* splitting of RuCl(CO)2* into co-products RuCl(CO)* and CO* on the (0001) face of ruthenium: RPBE//rev-vdW-DF2 activation energy from the adsorbed reactant 0.14 eV